Computed values

- Cl at the symmetric (11-21)[1-100] tilt GB in Ru (hcp), 1.19 solute atoms per nm²: RPBE (remark: the same calculation in r2SCAN missed its lab check) segregation energy at the most stable site, relative to the most stable site in bulk Ru (negative = bound) -1.00 eV